Calculated properties

amorphous Zr2Al2O7, one Ne atom, at one cell's bottleneck, in a ring of 2 Al, 3 Zr and 5 O atoms, centred 1.5 Å from the nearest atom of the undisturbed glass, closest contact Ne to O 2.22 Å by r2SCAN+rVV10 (remark: a learned potential made the glass; bonds of the glass change) -> hop length d over the migration barrier 4.7 Å, maximum host-atom displacement between the endpoints of the migration step 0.5 Å, diffusion barrier of that individual hop from its less stable site, with coarser settings 1.53 eV, diffusion barrier of that individual hop from its more stable site, with coarser settings 2.09 eV
amorphous Na2Si2O5, one H2O molecule, at one cell's bottleneck, in a ring of 4 Na, 2 Si and 6 O atoms, centred 0.4 Å from the nearest atom of the undisturbed glass, closest contact H to O 1.60 Å by r2SCAN+rVV10 (remark: a learned potential made the glass; bonds of the glass change; for the intact gas, which may also react with the glass; a lower path may be missing) -> hop length d over the migration barrier 3.9 Å, maximum host-atom displacement between the endpoints of the migration step 2.1 Å, diffusion barrier of that individual hop from its less stable site, with coarser settings 0.55 eV, diffusion barrier of that individual hop from its more stable site, with coarser settings 1.27 eV